formula & case & theory & remark & net atomic charge on the attacked Ti (Bader) [e] & q_Bader(leaving O) [e] & Bader effective charge of the N atom originating from the molecule [e] & transferred-H Bader charge [e] \\
\hline
SrTiO3 with an amorphous structure & reaction Ti-O + NH3 → Ti-NH2 + H-O of one molecule with one Ti-O bond, at one 1.92 Å bond picked as typical, with the attacked Ti bonded to 5 O, and the leaving O to 3 Ti and 2 Sr at angles of 84°, 92°, 102° and 114° to the bond, at the transition state & r²SCAN+rVV10 & a learned potential made the glass; other bonds change too; the attacked bond doesn't fully break & 2.23 & -1.27 & -1.45 & 0.55 \\
amorphous TiSi2O6 & reaction Ti-O + NH3 → Ti-NH2 + H-O of one molecule with one Ti-O bond, at one 1.79 Å bond picked as typical, with the attacked Ti bonded to 4 O, and the leaving O to 1 Si and 1 Ti at an angle of 129° to the bond, in the product & r²SCAN+rVV10 & a learned potential made the glass; other bonds change too; the attacked bond doesn't fully break & 2.28 & -1.46 & -1.33 & 0.67 \\